We ran rev-vdW-DF2 on CO adsorbed on Rh(111) precovered with 9.9 O per nm² (1.01 nm² cell) (remark: the layer rearranges into a higher form than its reference, and a lower one may exist; the search may have missed a lower arrangement of the layer) and found that its closest C(ads)–Rh(surf) contact is 1.86 Å and its adsorbate C–O bond length is 1.15 Å.